hexagonal dichromium nitride, biaxially strained by +1.5% in the (0001) plane / LDA / density of states within about 0.2 eV of the Fermi level: 0.994 states/eV per atom
GaAl₃N₄ (P4̄3m, cubic), biaxially strained by -1.6% in the (001) plane / PBE+D3 / electron effective mass: 0.42 electron masses